{"formula": "wurtzite AlN", "sg": "P63mc", "case": "Be on Al's site next to Ca on Al's site, charge -1, spin 1/2, about C1 symmetry, nucleus: Al with 4 N at 1.86 to 1.90 Å, 1.9 Å from the atom with the most spin", "xc": "r2SCAN on HSE06 geometries", "e²qQ/h of ²⁷Al [MHz]": -4.08, "atomic spin population (Voronoi partitioning) [electrons]": -0.003}
{"formula": "alpha-aluminium oxide", "sg": "R-3c", "case": "pair made of a C substitutional on Al and a C substitutional on O, charge 0, spin 1/2, about C1 symmetry, nucleus: Al with 5 O at 1.84 to 2.00 Å and 1 C at 2.06 Å, 2.06 Å from the atom with the most spin", "xc": "DD-PBE0 on HSE06 geometries", "e²qQ/h of ²⁷Al [MHz]": -2.75, "atomic spin population (Voronoi partitioning) [electrons]": 0.047}
{"formula": "ordered Hf0.5Zr0.5O2", "sg": "Pc", "case": "pair made of an Al substitutional on Hf and a Ta substitutional on Hf, polar orthorhombic phase, Hf and Zr in alternate (001) planes, charge -1, spin 1/2, about C1 symmetry, nucleus: Al with 6 O at 1.89 to 2.12 Å, part of the defect, 3.75 Å from the atom with the most spin", "xc": "HSE", "e²qQ/h of ²⁷Al [MHz]": 2.57, "η_Q": 0.57, "atomic spin population (Voronoi partitioning) [electrons]": 0.000}
{"formula": "anatase titanium(IV) oxide", "sg": "I4_1/amd", "case": "pair made of an Al substitutional on Ti and an interstitial H atom, charge +1, spin 1/2, about Cs symmetry, nucleus: Al with 6 O at 1.84 to 1.98 Å, part of the defect, 1.92 Å from the atom with the most spin", "xc": "HSE", "remark": "a lower, rearranged state exists", "e²qQ/h of ²⁷Al [MHz]": -2.87, "η_Q": 0.48, "atomic spin population (Voronoi partitioning) [electrons]": -0.007, "PAW-sphere s spin population of the atom [electrons]": -0.002, "p-projected spin magnetization within the atom's PAW sphere [electrons]": -0.004, "N_d↑ − N_d↓ in the atom's PAW sphere [electrons]": -0.002}
{"formula": "hexagonal La2O3", "sg": "P-3m1", "case": "Al on La's site next to Al on La's site, charge +1, spin 1/2, about C1 symmetry, nucleus: Al with 4 O at 1.77 to 1.85 Å and 1 Al at 2.65 Å, part of the defect, 3.35 Å from the atom with the most spin", "xc": "HSE", "e²qQ/h of ²⁷Al [MHz]": 11.6, "η_Q": 0.18, "atomic spin population (Voronoi partitioning) [electrons]": -0.003, "p-projected spin magnetization within the atom's PAW sphere [electrons]": -0.001}
{"formula": "monoclinic zirconium oxide", "sg": "P2_1/c", "case": "pair made of an Al substitutional on Zr and a Ga substitutional on Zr, charge -1, spin 1/2, about C1 symmetry, nucleus: Al with 6 O at 1.88 to 2.04 Å, part of the defect, 1.94 Å from the atom with the most spin", "xc": "r2SCAN on HSE06 geometries", "remark": "this charge is never the stable one", "e²qQ/h of ²⁷Al [MHz]": 3.58, "atomic spin population (Voronoi partitioning) [electrons]": -0.008}
{"formula": "hafnium dioxide", "sg": "Pca2_1", "case": "pair made of an Al substitutional on Hf and a N substitutional on O, charge +3, spin 1/2, on the O site with 3 Hf at a mean 2.10 Å, about C1 symmetry, nucleus: Al with 4 O at 1.79 to 1.89 Å, 1 N at 1.95 Å and 2 Hf at 2.89 to 2.91 Å, part of the defect, 1.95 Å from the atom with the most spin", "xc": "DD-PBE0 on HSE06 geometries", "remark": "the electron may be partly the host's own", "e²qQ/h of ²⁷Al [MHz]": 13.0, "atomic spin population (Voronoi partitioning) [electrons]": 0.017}
{"formula": "cubic yttrium(III) oxide", "case": "pair made of an Al substitutional on Y and a Zr substitutional on Y, charge 0, spin 1/2, on the Y site with 6 O at a mean 2.28 Å and the Y site with 6 O at a mean 2.28 Å, about C1 symmetry, nucleus: Al with 4 O at 1.82 to 1.86 Å, part of the defect, 3.26 Å from the atom with the most spin", "xc": "PBEsol on HSE06 geometries", "e²qQ/h of ²⁷Al [MHz]": -10.1, "atomic spin population (Voronoi partitioning) [electrons]": 0.012}